## reaction Ru(EtCp)2* → Ru(EtCp)* + (EtCp)* on Ru(10-15) precovered with 1.2 (EtCp) per nm², A = 1.69 nm²
r2SCAN+rVV10//rev-vdW-DF2 results
remark: the same calculation in rev-vdW-DF2 missed its lab check on clean surfaces' barriers; an adsorbed state may be short-lived
activation barrier from the adsorbed reactant: 0.00 eV

## the reaction SiHF* → SiF* + H* on Mo(321)
optB88-vdW//rev-vdW-DF2 results
remark: the same calculation in rev-vdW-DF2 missed its lab check
activation barrier from the adsorbed reactant: 0.04 eV